alpha-MgCl2, two-dimensional crystal, 1 layer / PBE+D3(BJ) / electron band mass: 0.41 mₑ
Ba2ZrSnO6 (Fm-3m) / SCAN / electron band mass: 0.45 mₑ
In2AlGa5As8 (Cm) / r²SCAN / electron band mass: 0.05 mₑ
Al3InO6 (R3) / GGA-PBEsol / electron band mass: 0.36 mₑ
InAl2ScO6 (R3) / GGA-PBEsol / electron band mass: 0.41 mₑ
SnZr2SrBa2O9 (Cmmm) / r²SCAN / electron band mass: 0.92 mₑ
α-MoO3 (Pnma) / rev-vdW-DF2 / electron band mass: 0.93 mₑ
GaBAl2N2P2 (Pm) / GGA-PBEsol / electron band mass: 0.36 mₑ